Simulation summary

DFT-r2SCAN run on Ca3Cu6P5 (Pmmn, orthorhombic) finished: free-carrier plasma frequency = 2.95 eV, rms band velocity at the Fermi level = 4.18 ×10⁵ m/s, electrical resistivity times electron MFP = 25.5 ×10⁻¹⁶ Ω m², minimum plasma frequency = 1.76 eV, highest plasma frequency ω_p in any direction = 3.69 eV, product of resistivity and electron mean free path along the most favourable axis = 16.6 ×10⁻¹⁶ Ω m²